Computed values

SmScO3 in Pnma, at 300 K
functional: r²SCAN
lattice contribution to the thermal conductivity along a within one grain of size 100 nm: 2.9 W/(m K)
lattice contribution to the thermal conductivity along b within one grain of size 100 nm: 2.9 W/(m K)
single-grain lattice thermal conductivity κl (c axis, 100 nm grain): 3.0 W/(m K)

A7 P in R-3m
functional: r²SCAN
free-carrier plasma frequency: 3.2 eV
Fermi velocity vF (rms): 0.67 ×10⁶ m/s
ω_log: 21 meV
λ-weighted rms phonon frequency √⟨ω²⟩: 28 meV
λ⟨ω²⟩: 370 meV²
phonon energy ħω where cumulative λ(ω) reaches λ/2: 22 meV

MgGaAlO4 in P4122
functional: r²SCAN
remark: without LO-TO splitting
highest Γ-point phonon frequency: 751 cm-1

spinel MgY2S4, absolute temperature 300 K
functional: r²SCAN
cutoff frequency for 50% of the phonon heat transport: 46 cm-1
cutoff frequency for 90% of the phonon heat transport: 111 cm-1

Mg2Cr3TiS8 in R-3m
functional: r²SCAN
magnesium phonon band centre: 263 cm-1
chromium phonon band centre: 226 cm-1
titanium phonon band centre: 209 cm-1
sulfur phonon band centre: 258 cm-1

AgSnTeO6 in C2/c
functional: r²SCAN and HSE06
ion-clamped dielectric constant: 4.92
ionic permittivity: 5.72
n: 2.22
Δn: 0.276
below-gap reflectance: 0.143
clamped-ion polarisability: 15.8 Å³ per formula unit

Na3Rh(NO2)6 in R-3m, electrons
functional: r²SCAN+SOC
remark: The electrons are so heavy that they may hop rather than move in bands, which the calculation assumes
absolute Seebeck coefficient S(T = 300 K) at doping level N = 1e+18 cm⁻³: -793 uV/K
absolute Seebeck coefficient S(T = 300 K) at doping level N = 1e+19 cm⁻³: -595 uV/K
absolute Seebeck coefficient S(T = 300 K) at doping level N = 1e+20 cm⁻³: -396 uV/K
absolute Seebeck coefficient S(T = 300 K) at doping level N = 1e+21 cm⁻³: -193 uV/K

tetragonal Nb2LaRb2O7Cl in P4/mmm, p-type conduction
functional: r²SCAN+SOC
absolute Seebeck coefficient S(T = 600 K) at doping level N = 1e+18 cm⁻³: 811 uV/K
absolute Seebeck coefficient S(T = 600 K) at doping level N = 1e+19 cm⁻³: 612 uV/K
absolute Seebeck coefficient S(T = 600 K) at doping level N = 1e+20 cm⁻³: 414 uV/K
absolute Seebeck coefficient S(T = 600 K) at doping level N = 1e+21 cm⁻³: 216 uV/K